Calculated properties

| formula | symmetry | method | remark | result |
|---|---|---|---|---|
| Zn$_3$SeTe$_2$ | Cc, No. 9 | DFT-PBEsol | doubtful | static dielectric constant 11.3 |
| Hf2V3Pt | R-3m | r²SCAN+D3(BJ) | - | density of states within about 0.2 eV of the Fermi level 0.763 states/eV per atom |
| RbNaZnO2 | C2/c | DFT-r2SCAN | - | lowest optical phonon at the zone centre (negative if imaginary) 60.39 cm⁻¹ |
| Ba$_4$SiGe | R$\bar{3}$m, No. 166 | DFT (LDA) | - | lowest optical phonon at the zone centre (negative if imaginary) 45.25 cm⁻¹ |